According to HSE06 on r2SCAN geometries, an O atom (bonded to 2 In and 2 Zn; 3.11 Å from the defect) at an O vacancy holding two H (charge 0; as two H on metals; the missing O was bonded to 3 In and 1 Zn; nearest metals Zn at 1.9 Å, In at 2.2 Å, In at 2.2 Å, In at 2.3 Å and Zn at 3.0 Å) in InGaZnO₄ (amorphous) (remark: such values missed their lab check; a learned potential made the glass; the sign means little, as η is near 1) has a ¹⁷O quadrupolar coupling constant C_Q of -1.93 MHz.